Simulation summary

fluorinated monoclinic HfO2(-111), with 18.3 F per nm², reaction Hf(CF3COO)* + 3 F* → Hf vacancy + HfF3(CF3COO)(g) at a top Hf atom (originally bonded to 6 F; already out on the surface, 6.3 Å from its lattice site), in a rebuilt form of the surface, 1.31 nm² cell by ωB97M-V//r2SCAN+rVV10 (remark: not checked against measurements; the surface has many rebuilt forms, and lower ones may exist; the surface is metastable, as it has a lower form) => desorption energy of the etch product 3.23 eV